hexagonal Ti4GaSnC2 [P-6m2, No. 187] by r2SCAN meta-GGA → electrons per atom (filled shells, Sn 5s) 1.4, band centre from the Fermi level (filled shells, Sn 5s) -7.88 eV, electrons per atom (filled shells, Sn 5p) 2.9, electrons per atom (filled shells, C 2p) 3.4, band centre from the Fermi level (filled shells, C 2p) -3.63 eV
trigonal Fr2PaCl6 [P-3m1, No. 164] by r²SCAN+rVV10 → formation energy -2.4 eV/atom
trigonal RaSnTeO6 [P312, No. 149] by HSE06 hybrid DFT → calculated least direct gap 4.44 eV, calculated band gap with spin-orbit coupling 4.27 eV, calculated least direct gap with spin-orbit coupling 4.37 eV
cubic HfNi4Al [F-43m, No. 216] by r2SCAN meta-GGA → interband ε2 (0.5 eV) 117, interband ε2 (0.75 eV) 49, interband ε2 (1 eV) 45, interband ε2 (1.25 eV) 36, interband ε2 (1.5 eV) 24, interband ε2 (2 eV) 19